Co2Y2La (No. 15) by r2SCAN meta-GGA → stiffness matrix element C44 18.6 GPa, stiffness matrix element C55 14.7 GPa, stiffness matrix element C66 33.8 GPa, stiffness matrix element C15 -6.1 GPa, stiffness matrix element C25 -4.6 GPa, stiffness matrix element C35 2.5 GPa
SrCa2PbS4 (Imma) by r2SCAN+rVV10 → electron band mass 0.50 mₑ
Ir9FeZr2 (No. 123) by r2SCAN meta-GGA → Zr 4d PDOS per atom integrated over occupied states 3.1, centroid of the occupied Zr 4d PDOS (EF = 0) -3.36 eV, Fe 3d PDOS per atom integrated over occupied states 6.5, centroid of the occupied Fe 3d PDOS (EF = 0) -3.62 eV, Ir 5d PDOS per atom integrated over occupied states 7.9, centroid of the occupied Ir 5d PDOS (EF = 0) -3.20 eV
Pt9InSb2 (P4/mmm) by r2SCAN meta-GGA → platinum 5d density of states at the Fermi energy per eV per platinum atom 0.32, indium 5s density of states at the Fermi energy per eV per indium atom 0.020, indium 5p density of states at the Fermi energy per eV per indium atom 0.12, antimony 5s density of states at the Fermi energy per eV per antimony atom 0.045, antimony 5p density of states at the Fermi energy per eV per antimony atom 0.39
AgNa2Sb (No. 63), 121Sb Mössbauer spectroscopy by r2SCAN+rVV10 → Sb isomer shift relative to InSb 0.92 mm/s, Sb Mössbauer quadrupole coupling constant e²qQ 3.62 mm/s, principal EFG component Vzz at the Sb site -8.25 ×10²¹ V/m², η of the EFG at Sb 0.81
CaScPt2Ga (I-4m2) by r2SCAN meta-GGA → calculated band gap with SOC 0.00 eV
KLiPu2Cl8 (P2/m) by r2SCAN+rVV10 shifted to the HSE06 gap → zero-frequency electronic refractive index 1.68, electronic contribution to the dielectric constant 2.81, real refractive index (589 nm) 1.70, long-wavelength Δn 0.071, refractive-index anisotropy at 589 nm 0.077, Abbe number 48
UCr2Tl2S6 (No. 12) by r2SCAN meta-GGA → atomic volume 24.1 Å^3/atom